Task: estimate the optB88-vdW//rev-vdW-DF2 result for the reaction SiCl* + H* → HCl* + Si* on Si-terminated hexagonal MoSi2(10-11) (remark: the same calculation in rev-vdW-DF2 missed its lab check).
Answer: activation barrier from the separately adsorbed reactants 1.79 eV